Calculated properties

rock-salt LaSe in Fm-3m, (110) surface, 6.3 Å film
functional: PBE
work function φ: 2.44 eV

monoclinic PdAu2Ag in P2/m, no. 10, magnesium incorporated on the gold sublattice (Mg_Au) (next to 2 Ag, 6 Au and 4 Pd), 25% Mg
functional: PBEsol
DOS within ~0.4 eV of E_F: 0.272 states/eV per atom

CuPt-ordered In2SbAs in R3m, (11-20) surface, 6.7 Å film
functional: WC
ionization energy: 4.68 eV

β-GaN, (110) surface, 11.1 Å film
functional: GLLB-SC
theoretical band-gap energy: 3.15 eV
measured: bulk GaN (zincblende, F-43m): band gap = 3.3 eV (0 K)

V2MnCo in P4/mmm
functional: MACE-MPA-0 (machine-learned potential)
Voigt–Reuss–Hill shear modulus: 63.71 GPa
Young's modulus (Voigt–Reuss–Hill average): 172.6 GPa
elastic constant C11: 285.5 GPa
elastic constant C12: 169.3 GPa
elastic constant C13: 160.3 GPa
elastic constant C33: 240.4 GPa

CaCdS2O8 in Amm2, (010) surface, 3.5 Å film
functional: vdW-DF2
remark: doubtful: it includes the strain energy of another functional's geometry
surface formation energy: 0.49 J m-2

delta-MoN in P6_3mc, no. 186
functional: PBE
DOS within ~0.4 eV of E_F: 0.395 states/eV per atom

orthorhombic TiTaO4 in Cmmm, no. 65, neutral titanium vacancy (V_Ti), 24-atom cell, from the pure elements
functional: PBEsol
formation energy E_f: 3.69 eV

tetragonal CuNi in P4/mmm, no. 123, (110) surface, 3.5 Å film
functional: MEAM (force field)
surface formation energy: 1.61 J m-2

cubic TiH in Fm-3m, no. 225, iron incorporated on the titanium sublattice (Fe_Ti), 1 in 16
functional: PBEsol
DOS within ~0.4 eV of E_F: 0.794 states/eV per atom
spin polarization near the Fermi level: -3.28 %
net spin magnetization integrated over the cell: 0.527 Bohr magnetons
largest single-site spin moment (m_max): 1.528 Bohr magnetons

TaNb5Sb6 in Cm, Si substituting for Sb (site 1 of 6), 16.7% Si
functional: r2SCAN
lattice constant a: 12.75 Å
length of lattice vector b: 3.639 Å
unit cell dimension c: 11.08 Å
doped-site bond distance d_avg, averaged over the 6 nearest neighbours: 2.614 Å
relative change in mean atomic volume: -3.471 %

t-HfO2, (100) surface, 7.1 Å film
functional: r2SCAN
remark: doubtful: it includes the strain energy of another functional's geometry
surface formation energy: 1.29 J m-2

Heusler LuAu2In, silver incorporated on the gold sublattice (Ag_Au), 1 in 16
functional: PBE
DOS within ~0.4 eV of E_F: 0.370 states/eV per atom

chalcopyrite CuGaSe2, magnesium incorporated on the copper sublattice (Mg_Cu), 1 in 8
functional: PBE
lattice constant a: 5.735 Å
unit cell dimension c: 11.40 Å
doped-site bond distance d_avg, averaged over the 4 nearest neighbours: 2.587 Å
relative change in mean atomic volume: 2.639 %

tetragonal AgCu in P4/nmm, no. 129, (001) surface, 7.2 Å film
functional: PBEsol
DOS within ~0.2 eV of E_F: 0.309 states/eV per atom

rhombohedral TiFeCl6 in R3, no. 146
functional: LDA
atomic volume: 20.4 Å³/atom

rhombohedral GeBiSbTe4 in R3m, no. 160
functional: r2SCAN+rVV10
remark: doubtful
hole effective mass m_h* harmonically averaged over directions: 0.475 m_0

L10 AgAu
functional: PBE
ρλ along the c-axis: 10.29 10⁻¹⁶ Ω m²
alloy formation energy referenced to the Fm-3m phases of gold and silver: -61.48 meV atom⁻¹

monoclinic MgZnSi2N4 in Pc, no. 7, neutral silicon vacancy (V_Si) (site 1 of 2), 32-atom cell
functional: PBEsol
largest single-site spin moment (m_max): 0.520 Bohr magnetons

orthorhombic Sb2Se3 in Pnma, no. 62, freestanding sheet, 3 layers
functional: PBE+D3(BJ)
conduction band minimum below the vacuum level: 4.22 eV
measured: Sb2Se3 (Pnma): electron affinity = 4.15 eV

hexagonal WMoS2Se2 in P-6m2, no. 187, arsenic incorporated on the sulfur sublattice (As_S), 1 in 8
functional: PBE+D3(BJ)
lattice constant a: 3.229 Å
unit cell dimension c: 12.29 Å
doped-site bond distance d_avg, averaged over the 3 nearest neighbours: 2.543 Å
relative change in mean atomic volume: -0.170 %

C54 TiGe2 in Fddd, (100) surface, 5.0 Å film
functional: PBEsol
work function φ: 4.01 eV

monoclinic InGaO3 in C2/m, (100) surface, 12.7 Å film
functional: PBEsol
ionization energy: 6.74 eV

orthorhombic Li3Mg3Ag2 in Amm2, no. 38
functional: r2SCAN
DOS within ~0.4 eV of E_F: 0.320 states/eV per atom